Q: What does ωB97X-D3(BJ) give for gaseous HfCl4(SMe2)⁻ (doublet, anion of: tetrachloro(dimethyl sulfide)hafnium)?
A: The largest Cl-Hf-S angle is 161 degrees.